Computed values

When the (001) facet of Pd2Au3In2 [C2/m, no. 12] (13.2 Å film) is calculated with MACE-MPA-0 (machine-learned potential), the surface energy is 0.81 J/m². We ran HSE06 on the (001) facet of NbO2 [P21/c, no. 14] (10.1 Å film) and found that its calculated smallest direct gap is 1.513 eV. When CuAgB2F10 [P4, no. 75] is calculated with v2-sregTM, the density of states within about 0.4 eV of the Fermi level is 0.153 states/eV per atom, the spin polarisation near the Fermi level is -65.47 % and the largest spin moment on one atom is 0.779 μB. We ran r²SCAN+rVV10 on CuC4N6 [P42/mnm, no. 136] and found that its volume is 14.9 Å³ per atom. When the (100) facet of GaAl2PAs2 [Immm, no. 71] (7.2 Å film) is calculated with r²SCAN+D4, the density of states within about 0.2 eV of the Fermi level is 0.206 states/eV per atom. When neutral nitrogen in an interstitial position in Ir2NiCu2Al3 [Cmm2, no. 35] (32-atom cell, from the pure elements) is calculated with PBEsol, the defect formation energy is 1.22 eV. When a free-standing 2D crystal of Sr2ZnO2I2 [I4/mmm, no. 139] (2 layers) is calculated with r²SCAN+D4, the ionization potential is 5.45 eV. When Pd2Au3In3 [P31m] is calculated with HSE06, the density of states within about 0.4 eV of the Fermi level is 0.184 states/eV per atom. We ran vdW-DF on InGa2P2Sb [Cm] and found that its mean electron mass is 0.05 electron masses. We ran rVV10 on BaVO3 [R-3m, no. 166] (remark: doubtful: the k-mesh, or the interpolation on it, may be too coarse) and found that its spin polarisation near the Fermi level is 16.07 % and its largest spin moment on one atom is 0.270 μB. We ran PBEsol+SOC on the (0001) facet of hcp Co (6.0 Å film) and found that its density of states within about 0.2 eV of the Fermi level is 1.120 states/eV per atom, its largest spin moment on one atom is 1.650 μB and its largest orbital moment on one atom, in size is 0.082 μB. When a neutral missing scandium atom (next to 2 I and 4 S) in a sheet of Sc2S2BrI (36-atom cell) is calculated with r2SCAN, the height between the outermost atoms is 6.580 Å, the mean outward shift of the defect site's first shell of neighbours is 0.002 Å and the largest shift of a host atom is 1.609 Å.